Simulation summary

1. H solute at the Σ9(221)[1-10] STGB in bcc Mo, 0.89 nm² per solute atom: DFT-r2SCAN (remark: not checked against measurements) solute segregation energy at the fracture surface, lowest-energy site of both surfaces, relative to an interstitial site in bulk Mo (negative means attraction to the surface) -1.45 eV